First-principles data

Mg2In2S3Te2 (space group #164) was studied in HSE12, where its computed band gap equals 2.26 eV.
Na2AlGaSSe3 (space group #1) was studied in r2SCAN, where its hole mass (harmonic mean over directions) equals 0.644 m_e.
Within PET-OMat-S (machine-learned potential), Mg3Cu2Pb2P4 (space group #164) is found to have a shear modulus (Hill average) of 25.41 GPa, a Young's modulus (Hill average) of 65.59 GPa, an elastic constant C11 of 117.4 GPa, an elastic constant C12 of 56.07 GPa, an elastic constant C13 of 25.35 GPa and an elastic constant C33 of 61.00 GPa.
Within r2SCAN+rVV10, FeNiB2 (space group #38) is found to have a magnetic moment of 0.36 μB per atom.
Within HSE06, HfNF (space group R-3m) is found to have a computed smallest direct gap of 3.634 eV, a hole mass (harmonic mean over directions) of 1.316 m_e, a shear modulus (Hill average) of 65.54 GPa, a Young's modulus (Hill average) of 176.3 GPa, an elastic constant C11 of 330.6 GPa and an elastic constant C12 of 162.4 GPa.
Within PBEsol, LiPt4PdSb (space group #123) is found to have a volume of 16.1 Å³ per atom.
Within PBEsol, CdMg3Se4 (space group #25) is found to have a volume of 26.7 Å³ per atom.
Mg2ZnSe2Te (space group Cmc21) was studied in HSE06, where its electron effective mass equals 0.17 electron masses.
Within rev-vdW-DF2, HfZr2STe5 (space group #8) (-0.5% (001) biaxial strain) is found to have a volume of 28.9 Å³ per atom.
Within MS2, Cs3ScF6 (cesium hexafluoroscandate) (space group #225) is found to have a computed band gap of 6.85 eV.
Within PBEsol, Ta2Cr2AlC3 (space group #194) is found to have a magnetic moment of 0.19 μB per atom.
La4SbS7 (space group #115) was studied in SevenNet-0 (machine-learned potential), where its lowest optical phonon at the zone centre (negative if imaginary) equals 17.37 cm⁻¹.
Within PBEsol, Fr9Bi2Sb (space group #71) (-2.25% (010) biaxial strain, out-of-plane dimension fixed) is found to have a density of states within about 0.4 eV of the Fermi level of 0.482 states/eV per atom, an energy relative to the unstrained cell of 3.924 meV/atom and a mean in-plane stress, positive in tension of -0.581 GPa.
MoPtGa (space group #65) was studied in optB88-vdW, where its density of states within about 0.2 eV of the Fermi level equals 0.591 states/eV per atom.
Within HSE06, RbSc2TlSe4 (space group #187) (with the lattice vectors of RbY2TlSe4) is found to have a computed smallest direct gap of 2.619 eV and a hole mass (harmonic mean over directions) of 0.655 m_e.
Within r2SCAN, SiC (space group I-4) is found to have a bulk modulus of 198 GPa. Experiment gives SiC (cubic, F-43m) a bulk modulus of 225 GPa.
Within PBEsol+DMFT, IrNi5 (space group #12) (uniaxially strained by +0.8% along [001]) is found to have a computed band gap of 0.00 eV.
Within r2SCAN, Pb2CaB2Se6 (space group #12) is found to have a volume of 27.1 Å³ per atom.
Ni3Mg (space group #139) (with the lattice vectors of Pd3Mg) was studied in TM, where its mean Fermi velocity equals 2.094 10⁵ m/s, its spin polarisation near the Fermi level equals -68.39 % and its largest spin moment on one atom equals 0.738 μB.
Within r2SCAN, Na5CuN2 (space group I4/mmm) (at 2 GPa) is found to have a lattice constant a of 6.553 Å, a lattice constant c of 8.070 Å, a density of 1.979 g/cm³, a mean distance to the nearest neighbour of 2.125 Å, a shortest distance from Na to its first shell of neighbours of 2.203 Å and a longest distance from Na to its first shell of neighbours of 2.324 Å.
Within SevenNet-l3i5 (machine-learned potential), BaSr3Ce2O6 (space group #5) is found to have a volume of 17.6 Å³ per atom.
Zr3PdNi3P4 (space group #6) was studied in PBEsol, where its formation energy equals -1.07 eV per atom.
Within GLLB-SC, CHBr3 (space group #173) (pressurized to 3 GPa) (remark: doubtful) is found to have a hole mass (harmonic mean over directions) of 1.106 m_e.
Within SevenNet-0 (machine-learned potential), Ag3POSe3 (space group #8) is found to have a formation energy of -0.37 eV per atom.